1. Ni5Ge (space group Cmmm, no. 65), (100) facet, 3.5 Å thick layer: DFT-PBEsol vacuum work function 4.94 eV
2. MgNiAu6 (space group P4/mmm), neutral Mg-on-Au antisite (site 1 of 2), 32-atom cell, from the pure elements: GAM (remark: doubtful: it includes the strain energy of another functional's geometry) formation energy -0.64 eV
3. Na4C4PN3 (space group Fmm2, no. 42): PET-OMat-S (machine-learned potential) cell volume per atom 18.7 Å³ per atom
4. ZnAl5S8 (space group I-4m2, no. 119), neutral Al vacancy (4-fold site), relative to the pure elements, supercell of 28 atoms: SevenNet-0 (machine-learned potential) formation energy 1.11 eV
5. SrMg3Hf2Zr2Sb8 (space group C2/m): DFT (r2SCAN) enthalpy of formation -0.58 eV per atom
6. SnBiSe (space group P3m1, no. 156), Bi-site In (next to 3 Bi and 3 Se), site fraction 1/8: DFT (r2SCAN) calculated occupied-unoccupied gap 0.000 eV
7. GdMnSi (space group P4/nmm, no. 129), Si-site As, site fraction 1/8: DFT-PBEsol electronic density of states near the Fermi level (within about 0.4 eV) 0.834 states/eV per atom, spin polarization near E_F -21.44 %, net spin magnetization integrated over the cell 73.88 μ_B, largest atomic spin magnetic moment 7.137 μ_B
8. Ag2Cu5Al5 (space group P3m1): hybrid DFT (HSE06) electronic density of states near the Fermi level (within about 0.4 eV) 0.256 states/eV per atom
9. InAl8 (space group I4/mmm, no. 139), (001) facet, 8.0 Å thick layer: hybrid DFT (HSE06) (remark: doubtful: it includes the strain energy of another functional's geometry) surface energy γ 0.85 J/m2
10. Pd2Ge (space group I4/mmm, no. 139), Ge-site Ga, site fraction 1/8: r²SCAN-L electronic density of states near the Fermi level (within about 0.4 eV) 0.436 states/eV per atom
11. Zr5Pt3 (space group P63/mcm, no. 193), Zr-site Hf (8-fold site), site fraction 1/20: r²SCAN+rVV10+SOC electronic density of states near the Fermi level (within about 0.4 eV) 0.885 states/eV per atom
12. La6AlCrO2 (space group Fm-3m, no. 225): DFT (r2SCAN) (remark: doubtful: two programs disagree under PBEsol) bulk elastic modulus 65 GPa
13. In7GaSe4S4 (space group P1, no. 1), neutral Se self-interstitial, 32-site supercell: OFR2 calculated largest eigenvalue gap in the neighborhood of the Fermi level 0.652 eV, calculated occupied-unoccupied gap 0.652 eV
14. NiCu4Al2 (space group Cm, no. 8): SevenNet-0 (machine-learned potential) bulk elastic modulus 130 GPa
15. TiW2Mn (space group P4/nmm, no. 129), (100) facet, 8.6 Å thick layer: MACE-MPA-0 (machine-learned potential) surface energy γ 2.65 J/m2
16. Ti2Pd2GaSb (space group I-42d, no. 122): DFT (LDA) calculated E_g^dir 0.572 eV